{"formula": "HfTaNbC3", "sg": "Imm2", "xc": "DFT (PBE)", "density of states within about 0.2 eV of the Fermi level [states/eV per atom]": 0.292}
{"formula": "indium monotelluride", "sg": "P6₃/mmc, no. 194", "case": "2D form, 1 layer", "xc": "PBE+D3(BJ)", "mean distance to the nearest neighbour [Å]": 2.825, "height between the outermost atoms [Å]": 5.606, "lattice constant a [Å]": 4.312}
{"formula": "WSSe", "sg": "R3m, no. 160", "xc": "PBE+D3(BJ)", "hole mass (harmonic mean over directions) [m_e]": 0.697}
{"formula": "cubic zirconium carbide", "case": "tantalum substitutional on zirconium, 1 in 16", "xc": "DFT-LDA", "density of states within about 0.4 eV of the Fermi level [states/eV per atom]": 0.173}
{"formula": "AlBNP", "sg": "P3m1, no. 156", "case": "neutral boron-site vacancy, 36-atom cell, from the pure elements", "xc": "PET-OMat-S+D3(BJ) (machine-learned potential)", "defect formation energy [eV]": 2.78}
{"formula": "RuNi intermetallic", "sg": "R3̄m, no. 166", "case": "neutral antisite nickel on the ruthenium sublattice, 32-atom cell, Ru-rich", "xc": "vdW-DF-cx", "remark": "doubtful: it includes the strain energy of another functional's geometry", "defect formation energy [eV]": -0.64}
{"formula": "Zn₂SiGeP₄", "sg": "I4̄, no. 82", "xc": "DFT-LDA", "mean electron mass [electron masses]": 0.46}
{"formula": "H₄MgCdO₄", "sg": "C2/m, no. 12", "case": "2D form, 1 layer", "xc": "r2SCAN+D4", "electron affinity [eV]": 1.19}